Calculated properties

With DFT-LDA, we obtain for a (001) slab of Cr2As [P4/nmm] (12.4 Å thick film) a net moment of 0.4 μB per atom.